compound	case	theory	remark	In 1s XPS binding energy shift (initial-state approximation) referenced to the mean of all In sites in the defect-free film [eV]	ΔEB(In 1s, initial state) with respect to the same site in the defect-free cell [eV]
amorphous InGaZnO4 of low density (5.53 g/cm³)	In atom (with a share of the trapped electrons; neighbours O at 2.08, 2.09 and 2.18 Å; nearest metal Ga at 2.60 Å; 2.91 Å from the defect) at interstitial H (charge -1; as a hydroxyl; nearest metals Zn at 2.3 Å, In at 2.6 Å, Zn at 2.9 Å, In at 2.9 Å and Ga at 2.9 Å)	r²SCAN	not checked against measurements; a learned potential made the glass; metals trap two of the electrons, and in HSE06 such forms are almost never as stable as charge +1; without the cell's charged background, about 0.2 eV higher per unit of positive charge; with the core hole its sign may differ	0.14	0.01